Q: What does r2SCAN give for interstitial H in amorphous In-Ga-Zn oxide (In:Ga:Zn = 10:1:1) (charge -1, with H bonded to In at 1.92 Å, In at 2.12 Å, and 2.42 Å from the nearest O) (remark: a learned potential made the glass; this method's wavenumbers just missed their lab check)?
A: The ω_max of H (harmonic) is 1338 cm^-1 and the Bader charge of H is -0.50 e.

Task: estimate the ωB97M-V//ωB97X-D3(BJ) result for gaseous Pb(OH)4 (name: tetrahydroxolead).
Answer: weight of O-centered 2p orbitals in the vertical-ionization hole orbital 97 % and r_rms of the orbital vacated on vertical ionisation 2.2 Å

Q: What does HSE06 give for Ca on W's site in 2H-WS2 (space group P63/mmc) (with the pure elements as reservoirs) (remark: a hybrid suits this metal reservoir poorly; not checked against measurements)?
A: The formation energy with the Fermi level at midgap is 2.59 eV, the favoured charge state with the Fermi energy at the middle of the band gap is -1 e, the defect formation energy at the valence band maximum (q = 0) is 3.22 eV, the defect formation energy at the valence band maximum (q = -1) is 3.38 eV and the defect formation energy at the valence band maximum (q = -2) is 4.21 eV.

Task: estimate the RPBE//rev-vdW-DF2 result for Mo(N(CH3)2)4 adsorbed on Mo(110) precovered with 4.6 NH per nm² (1.75 nm² surface supercell) (remark: the same calculation in rev-vdW-DF2 missed its lab check on clean surfaces; an adsorbed state may be short-lived).
Answer: change in adsorption energy relative to the clean surface (positive = weaker binding) 0.96 eV